Computed values

rev-vdW-DF2//r²SCAN+rVV10 gives the reaction [C4H9S]* + CoCp(CO)2 → [C4H9S]Co(C5H5)(CO)* + CO (CoCp(CO)2 = dicarbonyl(cyclopentadienyl)cobalt) at a full inhibitor layer of butanethiol (bound by BuSH → C4H9S* + ½ H2; 5.7 per nm²), less one molecule per cell, on clean ruthenium (0001) surface (1.57 nm² surface unit cell) (remark: not checked against measurements; a spectator ligand has slipped on or left its metal; other bonds change too) a reaction energy between isolated reactants and isolated products of 1.15 eV.
r²SCAN+rVV10 gives the reaction hexyne → C6H9* + H* (by C-H scission; hexyne = 3-hexyne) on clean molybdenum (110) surface (1.12 nm² surface unit cell) (remark: not checked against measurements) a reaction energy from the separated reactants to the adsorbed products, with the surface annealed of -4.54 eV.